Calculated properties

crystal & symmetry & system & experimental value & theory & remark & result \\
\hline
In2S2Te & I41md & P substituting for S, 1 in 12 & - & SevenNet-l3i5+D3(BJ) (machine-learned potential) & - & substitution energy E$_{sub}$ 1.7 eV \\
Ba$_3$Zn$_4$Ge$_2$ & #12 & (010)-oriented surface, slab thickness = 6.6 Å & - & PBEsol & - & density of states within about 0.2 eV of the Fermi energy 0.715 states/eV per atom \\
Cd$_3$Zn$_3$SeTe$_5$ & #1 & point defect In$_{Cd}$ (site 2 of 3), 1 out of 6 & - & r2SCAN+D3(BJ)-ATM+SOC & doubtful: it includes the strain energy of another functional's geometry & substitution energy E$_{sub}$ 1.0 eV \\
Zr$_2$V$_3$Ir & #194 & neutral point defect Va$_{Zr}$, 36-atom cell, chemical potentials of the pure elements & - & PET-MAD-S 1.6 (machine-learned potential) & - & formation enthalpy 4.1 eV \\
PtPd$_5$Cu$_6$ & #65 & (010)-oriented surface, slab thickness = 6.3 Å & - & PET-OMat-S (machine-learned potential) & - & surface formation energy 1.5 J/m² \\
KAgF$_3$ & #221 & - & - & PBEsol & - & density of states within about 0.4 eV of the Fermi energy 0.262 states/eV per atom \\
Zr$_3$CoBi & #11 & - & - & r2SCAN & - & a 7.620 Å; lattice parameter b 3.991 Å; c lattice constant 7.799 Å; density ρ 8.467 g/cc; mean nearest-neighbour distance 2.623 Å; β (conventional cell) 116.4 ° \\
La$_8$Ir$_3$PdAu$_4$ & #166 & neutral point defect Pd$_{Au}$ (site 1 of 2), 32-atom cell, chemical potentials of the pure elements & - & r2SCAN & - & formation enthalpy 0.2 eV \\
LuFe4Cu3O12 & Im-3 & neutral Fe vacancy, 40-atom cell & - & r2SCAN & - & density of states within about 0.4 eV of the Fermi energy 0.234 states/eV per atom; spin polarization around the Fermi energy -19.30 %; total spin magnetic moment of the cell 21.1 μ_B; largest atomic spin magnetic moment 3.735 μ_B \\
MgScAu & P-62m & Zn substituting for Au (next to 3 Mg and 6 Sc), 1 in 9 & - & LDA & - & density of states within about 0.4 eV of the Fermi energy 0.837 states/eV per atom \\
NiAlSn & #216 & neutral point defect Sn$_{Ni}$, 24-atom simulation cell & - & r2SCAN & - & average outward breathing displacement of the defect's nearest neighbours 0.246 Å; greatest distance moved by any host atom 0.255 Å \\
LaPtAl & Pnma & Ir substituting for Pt, 1 in 8 & - & HSE06 & - & density of states within about 0.4 eV of the Fermi energy 0.344 states/eV per atom \\
HfZr$_2$SiC$_4$ & #156 & (11$\bar{2}$0)-oriented surface, slab thickness = 6.9 Å & - & PBEsol & - & CBM depth below vacuum 2.7 eV \\
TiNi2SiGe & Fmm2 & - & - & r2SCAN & - & density of states within about 0.4 eV of the Fermi energy 0.685 states/eV per atom \\
Zn$_2$SnSiN$_4$ & #31 & - & - & PBEsol & - & lowest zone-center optical phonon frequency (negative if imaginary) 114.3 1/cm \\
HfSn$_2$S$_6$ & #162 & 2D sheet, 3 layers thick & - & SCAN & - & CBM depth below vacuum 5.8 eV \\
MgNiN & #123 & - & - & PET-OMat-S (machine-learned potential) & - & elastic stiffness constant C$_{44}$ 36.46 GPa; Voigt-Reuss-Hill Poisson ratio ν$_{VRH}$ 0.303; longitudinal wave velocity of the polycrystalline aggregate 6.796 km s⁻¹; v$_t$ (polycrystal) 3.615 km s⁻¹; elastic Debye temperature θ$_D$ 529.1 K \\
La$_3$Bi$_2$Se & - & (10$\bar{1}$0)-oriented slab, approximately 12 Å thick, indexed in the ordered unit cell, with As on the outermost Bi sites & - & HSE06 & - & density of states within about 0.2 eV of the Fermi energy 0.598 states/eV per atom \\
TaW3 & P4/mmm & Sc substituting for Ta, 1 in 8 & - & PBEsol & - & substitution energy E$_{sub}$ 1.2 eV \\
HfZrTiTe6 & P3m1 & neutral Te vacancy (site 1 of 6), 36-atom cell & - & r2SCAN+D3(BJ) & - & density of states within about 0.4 eV of the Fermi energy 0.425 states/eV per atom \\
Sr$_5$CaZn$_4$ & #123 & (110)-oriented surface, slab thickness = 8.2 Å & - & r2SCAN+D3(BJ)-ATM & - & work function 2.7 eV \\
CoPtCu & #107 & - & - & N12 & - & net magnetization 0.6 μ_B/atom \\
Cs$_2$CaZn$_2$SeS$_3$ & #8 & - & - & r2SCAN & - & hole conductivity effective mass (directional harmonic mean) 0.791 mₑ; polycrystalline shear modulus in the Voigt-Reuss-Hill approximation 18.38 GPa; aggregate Young's modulus Y (VRH) 46.10 GPa; ΔH$_{mix}$ relative to Cs$_2$CaZn$_2$S$_4$ (C2/m) and Cs$_2$CaZn$_2$Se$_4$ (C2/m) 0.581 meV per atom; Voigt-Reuss-Hill Poisson ratio ν$_{VRH}$ 0.254; longitudinal wave velocity of the polycrystalline aggregate 3.689 km s⁻¹ \\
KBr & #160 & - & KBr (Fm-3m): shear modulus 7.9 GPa (298 K, Hill average of single-crystal elastic constants, ultrasonic); KBr (cubic, Fm-3m): Young's modulus 26.9 GPa (single crystal) & PBEsol & - & polycrystalline shear modulus in the Voigt-Reuss-Hill approximation 7.48 GPa; aggregate Young's modulus Y (VRH) 19.27 GPa; elastic stiffness constant C$_{11}$ 22.35 GPa; elastic stiffness constant C$_{12}$ 10.65 GPa; elastic stiffness constant C$_{13}$ 10.05 GPa; elastic stiffness constant C$_{33}$ 31.43 GPa \\
CsRbBr2F2 & I4mm & (100) surface, 10.4 Å film & - & r2SCAN+D3(BJ) & - & calculated E$_{gap}$ 2.3 eV \\
FePt$_2$Ni & #99 & neutral point defect Va$_{Pt}$ (next to 4 Ni and 8 Pt), 32-atom simulation cell & - & GAM & - & density of states within about 0.4 eV of the Fermi energy 1.011 states/eV per atom; spin polarization around the Fermi energy -53.20 %; total spin magnetic moment of the cell 34.38 μ_B; largest atomic spin magnetic moment 3.103 μ_B \\
Sr2AgCu3Sb4 & P-4m2 & neutral Cu vacancy (5-fold site), 30-atom cell, from the pure elements & - & TM & doubtful: it includes the strain energy of another functional's geometry & formation enthalpy 0.3 eV \\
Sc4IrBi2 & C2/c & platinum substitutional on iridium, sublattice concentration 1/4 & - & LDA & doubtful: it includes the strain energy of another functional's geometry & substitution energy E$_{sub}$ -0.4 eV \\
Pb$_4$GeTe$_5$ & #166 & (11$\bar{2}$0)-oriented surface, slab thickness = 8.9 Å & - & r2SCAN & - & surface formation energy 0.2 J/m² \\
FePt$_{12}$In$_3$ & #123 & neutral point defect In$_{Pt}$ (site 5 of 5), 32-atom simulation cell & - & r2SCAN & - & density of states within about 0.4 eV of the Fermi energy 0.494 states/eV per atom; spin polarization around the Fermi energy 2.75 %; total spin magnetic moment of the cell 10.07 μ_B; largest atomic spin magnetic moment 3.640 μ_B \\
Hf$_2$Nb$_2$TiC$_5$ & #160 & point defect Ta$_{Ti}$, 1 out of 4 & - & PBEsol & - & density of states within about 0.4 eV of the Fermi energy 0.286 states/eV per atom \\
Hg$_2$SSe & #122 & (110)-oriented surface, slab thickness = 8.5 Å & - & r2SCAN & - & mean nearest-neighbour distance 2.524 Å; film thickness (nucleus to nucleus) 6.922 Å; shortest nearest-neighbor distance 2.481 Å \\